| formula | symmetry | method | result |
|---|---|---|---|
| Hf4Ga3Al | Pmm2 | r2SCAN | electrons per atom (filled shells, Hf 5d) 3.0; band centre from the Fermi level (filled shells, Hf 5d) -1.78 eV; electrons per atom (filled shells, Ga 4s) 1.0; band centre from the Fermi level (filled shells, Ga 4s) -6.94 eV; electrons per atom (filled shells, Ga 4p) 2.5; band centre from the Fermi level (filled shells, Ga 4p) -2.75 eV |
| Na$_4$O$_8$Pd$_3$Zn | C2/m | r2SCAN | electrons per atom (filled shells, Zn 3d) 9.9; band centre from the valence band top (filled shells, Zn 3d) -5.74 eV; electrons per atom (filled shells, Pd 4d) 8.1; band centre from the valence band top (filled shells, Pd 4d) -3.68 eV; electrons per atom (filled shells, O 2p) 5.0; band centre from the valence band top (filled shells, O 2p) -3.71 eV |
| TmScO2Se | P21/m | r2SCAN | electrons per atom (filled shells, Se 4p) 4.9; band centre from the valence band top (filled shells, Se 4p) -1.63 eV |
| Sc2NiPt | P4/mmm | r2SCAN | electrons per atom (filled shells, Sc 3d) 1.9; band centre from the Fermi level (filled shells, Sc 3d) -2.59 eV; electrons per atom (filled shells, Ni 3d) 8.9; band centre from the Fermi level (filled shells, Ni 3d) -2.07 eV; electrons per atom (filled shells, Pt 5d) 9.0; band centre from the Fermi level (filled shells, Pt 5d) -3.87 eV |
| CLa$_3$O$_2$ | Fddd | r2SCAN | electrons per atom (filled shells, O 2p) 4.8; band centre from the Fermi level (filled shells, O 2p) -4.62 eV |
| YPtCuGe2 | I-4m2 | r2SCAN | electrons per atom (filled shells, Ge 4s) 1.4; band centre from the Fermi level (filled shells, Ge 4s) -9.58 eV; electrons per atom (filled shells, Ge 4p) 3.1; band centre from the Fermi level (filled shells, Ge 4p) -3.87 eV |
| GdNi2Hg | Pmma | r2SCAN | electrons per atom (filled shells, Gd 5d) 2.5; band centre from the Fermi level (filled shells, Gd 5d) -2.59 eV; electrons per atom (filled shells, Gd 4f) 7.1; band centre from the Fermi level (filled shells, Gd 4f) -5.26 eV; electrons per atom (filled shells, Ni 3d) 8.9; band centre from the Fermi level (filled shells, Ni 3d) -1.83 eV |
| BiP$_2$Sc$_6$Se$_3$ | C2/m | r2SCAN | electrons per atom (filled shells, Sc 3d) 1.9; band centre from the Fermi level (filled shells, Sc 3d) -3.04 eV; electrons per atom (filled shells, Bi 6s) 1.6; band centre from the Fermi level (filled shells, Bi 6s) -11.54 eV; electrons per atom (filled shells, Bi 6p) 3.9; band centre from the Fermi level (filled shells, Bi 6p) -2.83 eV |
| alpha-F$_2$Kr | - | r2SCAN+rVV10 | electrons per atom (filled shells, Kr 4p) 4.8; band centre from the valence band top (filled shells, Kr 4p) -3.33 eV; electrons per atom (filled shells, F 2p) 5.4; band centre from the valence band top (filled shells, F 2p) -1.58 eV |
| CaIn$_2$LaPd$_4$ | P$\bar{6}$m2 | r2SCAN | electrons per atom (filled shells, La 5d) 2.0; band centre from the Fermi level (filled shells, La 5d) -2.46 eV; electrons per atom (filled shells, La 4f) 0.2; band centre from the Fermi level (filled shells, La 4f) -2.38 eV; electrons per atom (filled shells, Pd 4d) 9.4; band centre from the Fermi level (filled shells, Pd 4d) -3.02 eV |
| GaPtZn$_2$ | P6$_3$/mmc | r2SCAN | electrons per atom (filled shells, Ga 4p) 2.8; band centre from the Fermi level (filled shells, Ga 4p) -3.97 eV |
| C8H10N4O2 | P21/c | r2SCAN+rVV10 | electrons per atom (filled shells, C 2p) 2.6; band centre from the valence band top (filled shells, C 2p) -5.21 eV; electrons per atom (filled shells, H 1s) 0.5; band centre from the valence band top (filled shells, H 1s) -6.97 eV; electrons per atom (filled shells, O 2p) 4.5; band centre from the valence band top (filled shells, O 2p) -4.78 eV |